Computed values

La18Ni12O41 [Cm], interstitial B
functional: r2SCAN
remark: may include the filling of a band
binding energy of an extra boron atom to the host lattice: 1.10 eV

rutile SnO2 [P42/mnm], interstitial B
functional: r2SCAN
remark: may include the filling of a band
binding energy of an extra boron atom to the host lattice: -2.06 eV

CaCu6O8 [Fm-3m], interstitial B
functional: r2SCAN
binding energy of an extra boron atom to the host lattice: 5.20 eV
relaxation volume of one B interstitial: 20.8 Å3
net cell magnetic moment change ΔM for one added B atom: 2.24 μ_B

BaNi12B6 [R-3m], interstitial B
functional: r2SCAN
binding energy of an extra boron atom to the host lattice: -0.65 eV
relaxation volume of one B interstitial: 7.8 Å3
net cell magnetic moment change ΔM for one added B atom: 0.00 μ_B